DFT results

Compound; Case; Theory; Remark; E_b(F) referenced to F interstitial 5.4 Å inside a-InGa₃Zn₂O₈, bound > 0, E_F = E_V of a-InGa₃Zn₂O₈ [eV]; E_B, positive when bound, relative to interstitial F 5.4 Å deep in amorphous InGa₃Zn₂O₈, E_F at the centre of the amorphous InGa₃Zn₂O₈ gap [eV]
an O vacancy with added F near the interface of amorphous HfO2 on amorphous InGa3Zn2O8; 2.5 Å into the amorphous InGa3Zn2O8 from interface 1; HSE; "one site in one model; includes a wider rearrangement of the stack; a lower structure may be missing; not checked against measurements"; -1.70; 1.16